{"compound": "ScAlN2(110) [Pmc2_1]/FeCo(110) [Pm-3m] interface", "method": "r2SCAN+rVV10", "remark": "this method missed its lab check", "static dielectric constant κ of the film's parent bulk crystal perpendicular to the interface": 10.3, "clamped-ion bulk permittivity of the film material in the film thickness direction": 5.37}
{"compound": "Mo in place of Ni at the interface of NiSi0.5Ge0.5(10-1) on Si0.5Ge0.5(111)", "system": "0.94×10¹⁴ per cm²", "method": "r²SCAN", "remark": "an idealized interface; this method failed its lab check", "dopant energy at the interface relative to that in bulk NiSi0.5Ge0.5 [eV]": -0.95, "change in n-type Schottky barrier height (doped − undoped) [eV]": 0.11}
{"compound": "rhodium silicide contact to silicon(110), with segregated Mo", "method": "r²SCAN", "γ_int [J/m²]": 1.03}
{"compound": "a-Si0.6Ca0.4O1.6 on a single-layer molybdenum disulfide substrate", "method": "r²SCAN", "remark": "a learned potential made the glass; this method failed its lab check", "dielectric layer mass density [g/cm^3]": 2.568, "ε∞ of the gate dielectric": 2.460}
{"compound": "In_Si at the C54-TiSi2(111)/Si(001) interface", "system": "1.12×10¹⁴ cm⁻²", "method": "HSE", "remark": "a nearly equal site gives another shift; an idealized interface; the same calculation in r2SCAN failed its lab check", "energy with respect to the main interfacial site when replacing Si in the silicon interior [eV]": 1.33, "substitutional impurity energy in the third atomic plane of silicon, referenced to the principal interface site [eV]": 0.53, "E_rel (substitutional, Si atomic layer 2, main interface site = 0) [eV]": 0.00, "energy on the substitutional site in the first atomic layer of Si relative to the main interface site [eV]": 0.07, "relative energy of a dopant substituting for Si in bulk C54 TiSi2 (main interface site = 0) [eV]": 1.67}
{"compound": "divanadium hydride contact to aluminum nitride (0001)", "method": "r2SCAN with HSE06 band edges", "remark": "this method failed its lab check", "electron injection barrier [eV]": 2.13, "hole injection barrier [eV]": 3.48}
{"compound": "InGaP2(112) [P-4m2] [zincblende (110)] covered by Bi2MoO6(100) [Pca2_1]", "method": "r2SCAN+rVV10 with HSE06 band edges", "valence-band edge of the film above that of the substrate [eV]": -2.33, "conduction-band edge of the film above that of the substrate [eV]": -1.07}
{"compound": "monolayer SnO on Zn(0001)", "method": "r2SCAN+rVV10 with HSE06 band edges", "remark": "this method failed a lab check: a barrier's change between two contacts, against spectra", "electron injection barrier [eV]": 1.574, "hole injection barrier [eV]": 2.415}
{"compound": "nickel monoboride (010) [Cmcm]/4H silicon carbide (10-10) interface", "method": "r2SCAN+rVV10", "shortest film–substrate distance [Å]": 1.68, "interfacial dipole shift [eV]": 0.29}
{"compound": "SrN6(011) [Fddd]/rubidium fluoride (100) [Fm-3m] interface", "method": "r2SCAN+rVV10", "work of separation (WoS) [J/m²]": 0.25, "shortest film–substrate distance [Å]": 2.37, "interfacial dipole shift [eV]": 1.15}
{"compound": "TiGa3(112) [I4/mmm]/scandium monogermanide (001) [Cmcm] interface", "method": "r2SCAN+rVV10", "work of separation (WoS) [J/m²]": 1.92, "shortest film–substrate distance [Å]": 2.54, "V_CPD [eV]": 0.41}
{"compound": "manganese telluride (10-12) [P6_3/mmc]/barium titanate (100) [Amm2] interface", "method": "r2SCAN+rVV10", "work of separation (WoS) [J/m²]": 0.88, "shortest film–substrate distance [Å]": 2.11, "interfacial dipole shift [eV]": 0.56}
{"compound": "P42/mnm MgF2(100) on Pm-3m Mg3NF3(100)", "method": "r2SCAN+rVV10", "work of separation (WoS) [J/m²]": 0.85, "shortest film–substrate distance [Å]": 1.95, "interfacial dipole shift [eV]": 1.92}
{"compound": "copper(001) in contact with β-gallia-type gallium oxide (100)", "method": "r2SCAN+rVV10", "remark": "this method failed a lab check: a work of adhesion's change between two substrates", "interfacial cleavage energy [J/m²]": 0.85, "adhesion energy Wad (capped at twice the metal's surface energy) [J/m²]": 0.85, "θc [deg]": 125}
{"compound": "MgIn contact to O-terminated diamond(100)", "method": "r2SCAN with HSE06 band edges", "remark": "this method failed its lab check", "electron injection barrier [eV]": 4.33, "hole injection barrier [eV]": 0.97}
{"compound": "Mo3Ga contact to N-terminated diamond(110)", "method": "r²SCAN", "γ_int [J/m²]": 6.22}
{"compound": "zinc silicate (11-20) [R-3] with a LaNi2(110) [Fd-3m] overlayer", "method": "r2SCAN+rVV10 with HSE06 band edges", "remark": "this method failed a lab check: a barrier's change between two metals on one substrate", "electron injection barrier [eV]": 0.99, "hole injection barrier [eV]": 3.86}
{"compound": "TiAl3 on Ge(111)", "method": "r²SCAN", "γ_int [J/m²]": 0.87}
{"compound": "tin(110) [I4_1/amd]/zirconium disulfide (0001) [P-3m1] interface", "method": "r2SCAN+rVV10", "remark": "this method failed a lab check: work of separation", "work of separation (WoS) [J/m²]": 0.40}
{"compound": "AlAs/Al0.0625Ga0.9375As0.5P0.5 on GaAs0.3125P0.6875(001)", "method": "HSE06+SOC", "conduction-band edge of the second layer above that of the first layer [eV]": 0.468, "valence-band edge of the first layer above that of the second layer [eV]": -0.240, "theoretical Eg(first layer) [eV]": 1.734, "theoretical Eg(second layer) [eV]": 1.961}
{"compound": "Pm-3m TiRe(110) on Pn-3m Cu2O(110)", "method": "r2SCAN+rVV10 with HSE06 band edges", "remark": "this method failed a lab check: a barrier's change between two metals on one substrate", "electron injection barrier [eV]": 0.95, "hole injection barrier [eV]": 1.00}
{"compound": "tungsten(110) in contact with layered boron nitride-type boron nitride (0001)", "method": "r2SCAN+rVV10", "interfacial spacing d [Å]": 1.98}
{"compound": "CaGeN2(110) [I-42d]/GST124(0001) [R-3m] interface", "method": "r2SCAN+rVV10", "work of separation (WoS) [J/m²]": 0.38, "shortest film–substrate distance [Å]": 3.19, "interfacial dipole shift [eV]": -0.26}
{"compound": "bismuth contact to gallium arsenide (100)", "method": "r2SCAN with HSE06 band edges", "remark": "this method failed a lab check: a barrier's change between two contacts on one III–V crystal; this method failed a lab check: a barrier's change between two nitrides or other such compounds on Si or Ge", "electron injection barrier [eV]": 0.57, "hole injection barrier [eV]": 0.66, "measured": "Bi on GaAs: Schottky barrier for electrons = 0.89 eV (300 K, n-type), Schottky barrier for holes = 0.61 eV (single crystal, (100) face, p-type, I-V)"}
{"compound": "nickel monoaluminide (110) in contact with diplatinum silicide (100)", "method": "r2SCAN+rVV10", "remark": "this method failed its lab check", "interfacial cleavage energy [J/m²]": 3.39, "adhesion energy Wad (capped at twice the metal's surface energy) [J/m²]": 3.39, "θc [deg]": 46}
{"compound": "C2/m CuAl(001) on Pnma Sb2Se3(100)", "method": "r2SCAN+rVV10", "shortest film–substrate distance [Å]": 2.38, "interfacial dipole shift [eV]": -0.08}
{"compound": "BaMg2P2(0001) [P-3m1] covered by barium hydride bromide (001) [P4/nmm]", "method": "r2SCAN+rVV10 with HSE06 band edges", "valence-band edge of the film above that of the substrate [eV]": -2.06, "conduction-band edge of the film above that of the substrate [eV]": 0.26}
{"compound": "tantalum hemicarbide (0001) [P-3m1]/tantalum(111) [Im-3m] interface", "method": "r2SCAN+rVV10", "work of separation (WoS) [J/m²]": 4.56, "shortest film–substrate distance [Å]": 2.59, "V_CPD [eV]": 1.11}
{"compound": "Rb2HgO2(001) [I4/mmm] covered by germanium dioxide (100) [P4_2/mnm]", "method": "r2SCAN+rVV10 with HSE06 band edges", "valence-band edge of the film above that of the substrate [eV]": -3.21, "conduction-band edge of the film above that of the substrate [eV]": -2.86}
{"compound": "chromium(110) in contact with TiO2-terminated strontium titanate (001)", "method": "r2SCAN+rVV10", "remark": "this method failed a lab check: a work of adhesion's change between two substrates", "interfacial cleavage energy [J/m²]": 1.91, "adhesion energy Wad (capped at twice the metal's surface energy) [J/m²]": 1.91, "θc [deg]": 113}
{"compound": "YNi3 on ZnO(0001)", "method": "r2SCAN with HSE06 band edges", "remark": "this method failed its lab check", "electron injection barrier [eV]": -0.99, "hole injection barrier [eV]": 3.49}
{"compound": "cadmium contact to N-terminated diamond(100)", "method": "r2SCAN with HSE06 band edges", "remark": "this method failed its lab check", "electron injection barrier [eV]": 3.27, "hole injection barrier [eV]": 2.03}